Task: estimate the DFT-PBEsol result for CdPb$_{3}$S$_{3}$Se (space group R3m).
Answer: calculated smallest direct gap 0.504 eV